DFT results

With transition-state theory on rev-vdW-DF2//r²SCAN+rVV10 (no better than guessing on published processes), we obtain for the initial uptake of tetrakis(ethylmethylamido)hafnium with no inhibitor on clean Co(0001) compared with amorphous SiO2 with an OH density of 4.1 nm⁻² (precursor supplied at 10 Pa) (remark: this method missed its lab check on sticking probabilities; first steps on ideal surfaces, not a film's selectivity; one patch of a glass that a learned potential made; the slab has a lower form; this approach missed its lab check on selectivity; uptake on Co(0001) may be too high; uptake on SiO2 may be too high) an orders of magnitude by which uptake on Co(0001) is faster than on SiO2 at 150 °C of 0.0, an orders of magnitude by which uptake on Co(0001) is faster than on SiO2 at 250 °C of 0.0 and an orders of magnitude by which uptake on Co(0001) is faster than on SiO2 at 350 °C of 0.0.